## substrate-free ZrO2 film with a thickness of 6 cation layers, cut parallel to the (010) plane of the polar Pca21 crystal, polar axis c, 2×1 cell, bare, doped with 2 Gd for Zr and 1 O vacancy per 54 Å² cell, dopants in the outermost cation layer
r2SCAN+rVV10 results
remark: not checked against measurements; the k-mesh can miss a band edge; 4f levels left out
ionisation energy (face near the dopants): 6.36 eV
ionisation energy (far face): 7.99 eV
electron affinity (face near the dopants): 2.52 eV
electron affinity (far face): 4.15 eV
calculated band gap (counting any surface states): 3.84 eV

## tetragonal (P42/nmc) Hf0.5Zr0.5O2:Pr with Pr at a cation-site fraction of 6.25% and compensating V_O at an O-site fraction of 1.56%, stress-free, one quasi-random Hf15Zr15Pr2O63 cell
r2SCAN+rVV10 results
remark: not checked against measurements; the tetragonal cell is distorted, and is tetragonal only on average; 4f levels left out
calculated band gap (counting any defect levels): 4.50 eV

## elementary step Ir(CH2CHCH2)* → Ir(CH2CHCH)* + H* on the Cl-precovered (2.5 per nm²) Si-terminated IrSi(011) surface, axes b < a < c, 1.57 nm² cell
harmonic transition-state theory on optB88-vdW//rev-vdW-DF2 results
remark: the same calculation in rev-vdW-DF2 missed its lab check on clean surfaces' barriers; the barrier may be too low, as DFT didn't follow the whole path
log10 of the forward rate constant in s⁻¹ (200 °C): -5.3
log10 of the forward rate constant in s⁻¹ (300 °C): -1.9
log10 of the forward rate constant in s⁻¹ (400 °C): 0.4
log10 of the backward rate constant in s⁻¹ (300 °C, per site at unit coverages): 4.3

## Si, defect pair of a substitutional boron dopant and a substitutional sulfur dopant (B_Si–S_Si), net spin 0 μB at charge +1 and 1 μB at charge 0
HSE06 results
remark: such values missed their lab check
relaxation energy (charge +1, from the geometry of charge 0): 0.05 eV
Huang Rhys factor (charge +1, from the geometry of charge 0): 1.5
effective phonon energy (charge +1, along the +1/0 configuration coordinate): 30 meV
relaxation energy (charge 0, from the geometry of charge +1): 0.04 eV
Huang Rhys factor (charge 0, from the geometry of charge +1): 1.4
effective phonon energy (charge 0, along the +1/0 configuration coordinate): 29 meV